| compound | space group | system | theory | strain perpendicular to the (001) plane [%] |
|---|---|---|---|---|
| CrCs2ClBr5 | I4mm, tetragonal | under biaxial strain of -2.4% in the (001) plane | r²SCAN | 2.375 |
| Au5Co | P4/mmm, tetragonal | under biaxial strain of -0.75% in the (001) plane | GGA-PBEsol | 1.223 |